Simulation summary

According to AM05, the neutral point defect v(O) in Sr₆Sn₂O (P2₁/c, #14) (36-atom cell, from the pure elements) (remark: doubtful: it includes the strain energy of another functional's geometry) has an energy of formation of 6.13 eV.
According to B3PW91, Cs₂Li₂ThSe₄ (C2/m, #12) has a calculated largest eigenvalue gap in the neighborhood of the Fermi level of 3.245 eV and a calculated E_gap (HOMO-LUMO) of 3.245 eV.
At the r2SCAN+SOC level, the neutral point defect v(Hf) in Sc₄HfN₄ (R3̄m, #166) (36-atom cell, from the pure elements) (remark: doubtful: it includes the strain energy of another functional's geometry) shows an energy of formation of 3.95 eV.
At the r2SCAN level, Ti3ZnN (Pm-3m) shows a density of states N(E) averaged over approximately EF ± 0.4 eV of 0.679 states/eV per atom.
According to rMS-RPBEl, NaCrSe₂ (R3m, #160) has a reciprocal of the direction-averaged inverse hole effective mass of 1.143 m0 and a highest spin moment of any atom of 3.115 μB. In experiments on NaCrSe2 (R-3m), the ordered moment is 2.36 μB (for Cr, powder neutron diffraction).
At the PBEsol level, Ti₅Zn₄Al (P4/mmm, #123) (remark: without LO-TO splitting) shows a top zone-centre optical mode of 319 cm^-1.
According to optB88-vdW, an YPt₅Al₂(100) slab (I4/mmm, #139) (6.1 Å film) has a workfunction of 4.58 eV.
According to r2SCAN, the neutral point defect v(Ir) in CrIr₃ (P6₃/mmc, #194) (24-atom cell) has a density of states N(E) averaged over approximately EF ± 0.4 eV of 0.791 states/eV per atom, a near-EF spin polarization of 26.50 %, a total magnetic moment per cell of 8.017 μB and a highest spin moment of any atom of 2.473 μB.